Computed values

## LiMgFeO3 (C2)
r2SCAN+rVV10 results
maximum local spin moment: 3.993 Bohr magnetons

## ordered CsMg₀.₅Cd₀.₅Bi (P4̄m2, No. 115), neutral vacancy on the Cs sublattice (V_Cs), 24-atom supercell, referenced to the pure elements
PET-OMAD-S (machine-learned potential) results
E_form: 1.44 eV

## Hf₅C₃Sn₂ (P1̄, No. 2)
OFR2 results
electronic density of states near the Fermi level (within about 0.4 eV): 0.278 states/eV per atom

## tetragonal lithium yttrium fluoride, (101) face, 9.3 Å thick layer
r2SCAN meta-GGA results
remark: doubtful: the cell's symmetry or starting geometry may have kept it from a lower structure
computed direct gap Eg,dir: 7.495 eV
experimental value: bulk LiYF4 (scheelite, I41/a): band gap = 10.3 eV (single crystal)

## Mn₂Pd₆Ag (C2/m, No. 12), (001) face, 7.8 Å thick layer
MACE-MPA-0 (machine-learned potential) results
remark: not the ground state
surface energy γ: 1.69 J m-2

## Sc₂PdGa₃ (P6₃/mmc, No. 194)
DFT (PBEsol) results
remark: without LO-TO splitting
highest optical phonon frequency at Γ: 283 cm⁻¹

## Ti5Mo (P-1), (110) surface, 5.3 Å film
DFT (PBEsol) results
work function φ: 3.81 eV

## In3P2As (C2)
r2SCAN+D3(BJ) results
formation energy from the elements: -0.36 eV per atom

## Mn2Fe3Ni7 (F222)
MACE-MPA-0 (machine-learned potential) results
incompressibility: 171 GPa

## CuZn₂GaSe₄ (R3m, No. 160), neutral vacancy on the Zn sublattice (V_Zn) (site 2 of 2), cell size N_atoms = 32
DFT-LDA results
remark: doubtful: the average over energy may be far from the value at the Fermi level itself, and can even change the other way
electronic density of states near the Fermi level (within about 0.4 eV): 0.181 states/eV per atom

## Zr2Ga (P63/mmc), (10-10) surface, 8.3 Å film
r2SCAN meta-GGA results
surface energy γ: 2.02 J m-2

## LaZnPS (R3̄m, No. 166), (112̄0) face, 6.5 Å thick layer
r2SCAN+SOC results
remark: doubtful: it includes the strain energy of another functional's geometry
surface energy γ: 0.57 J m-2